DFT results

a t-HfO₂ (112) slab in vacuum (P42/nmc, 8 cation layers) (nitrogen incorporated at both surfaces, 1 × (2 N replacing 3 O) per side in each 36 Å² surface cell, axes of the 3.6 × 3.6 × 5.2 Å cell) was studied in r²SCAN+rVV10 (remark: not checked against measurements; the film left that phase as it relaxed, and what it became depends on the search), where its average net cation charge from Bader analysis in cation layer 7, counted from the termination with the higher vacuum level equals 2.57 e and its average net cation charge from Bader analysis in cation layer 8, counted from the termination with the higher vacuum level equals 2.46 e.